Calculated properties

gaseous Ta(NtBu)(OH)3, name: (tert-butylimido)trihydroxotantalum | binary-encounter-Bethe (BEB) theory on G0W0 levels//ωB97X-D3(BJ) (remark: not checked against measurements) | total electron-impact ionization cross section at 70 eV 24.7 Å² | total electron-impact ionization cross section at 100 eV 24.4 Å² | total electron-impact ionization cross section at 200 eV 19.8 Å² | total electron-impact ionization cross section at 500 eV 11.9 Å² | total electron-impact ionization cross section at 1000 eV 7.24 Å²
gaseous Te(OH), name: hydroxotellurium | binary-encounter-Bethe (BEB) theory on G0W0 levels//ωB97X-D3(BJ) (remark: not checked against measurements) | total electron-impact ionization cross section at 70 eV 7.36 Å² | total electron-impact ionization cross section at 100 eV 6.92 Å² | total electron-impact ionization cross section at 200 eV 5.28 Å² | total electron-impact ionization cross section at 500 eV 3.02 Å² | total electron-impact ionization cross section at 1000 eV 1.81 Å²
gaseous PHBr, name: bromohydridophosphorus | binary-encounter-Bethe (BEB) theory on G0W0 levels//ωB97X-D3(BJ) (remark: not checked against measurements) | total electron-impact ionization cross section at 70 eV 8.51 Å² | total electron-impact ionization cross section at 100 eV 7.85 Å² | total electron-impact ionization cross section at 200 eV 5.76 Å² | total electron-impact ionization cross section at 500 eV 3.18 Å² | total electron-impact ionization cross section at 1000 eV 1.88 Å²
gaseous PhOMe, name: anisole | binary-encounter-Bethe (BEB) theory on G0W0 levels//ωB97X-D3(BJ) (remark: not checked against measurements) | total electron-impact ionization cross section at 70 eV 18.6 Å² | total electron-impact ionization cross section at 100 eV 18.1 Å² | total electron-impact ionization cross section at 200 eV 14.5 Å² | total electron-impact ionization cross section at 500 eV 8.54 Å² | total electron-impact ionization cross section at 1000 eV 5.19 Å²
gaseous SnH3(NH2), name: amidotrihydridotin | binary-encounter-Bethe (BEB) theory on G0W0 levels//ωB97X-D3(BJ) (remark: not checked against measurements) | total electron-impact ionization cross section at 70 eV 8.15 Å² | total electron-impact ionization cross section at 100 eV 7.67 Å² | total electron-impact ionization cross section at 200 eV 5.80 Å² | total electron-impact ionization cross section at 500 eV 3.28 Å² | total electron-impact ionization cross section at 1000 eV 1.95 Å²
gaseous Si(NHtBu)2, name: bis(tert-butylamido)silicon | binary-encounter-Bethe (BEB) theory on G0W0 levels//ωB97X-D3(BJ) (remark: not checked against measurements) | total electron-impact ionization cross section at 70 eV 32.5 Å² | total electron-impact ionization cross section at 100 eV 31.3 Å² | total electron-impact ionization cross section at 200 eV 24.4 Å² | total electron-impact ionization cross section at 500 eV 14.1 Å² | total electron-impact ionization cross section at 1000 eV 8.53 Å²
gaseous AsMe2Ph, name: dimethyl(phenyl)arsine | binary-encounter-Bethe (BEB) theory on G0W0 levels//ωB97X-D3(BJ) (remark: not checked against measurements) | total electron-impact ionization cross section at 70 eV 25.0 Å² | total electron-impact ionization cross section at 100 eV 23.9 Å² | total electron-impact ionization cross section at 200 eV 18.5 Å² | total electron-impact ionization cross section at 500 eV 10.6 Å² | total electron-impact ionization cross section at 1000 eV 6.38 Å²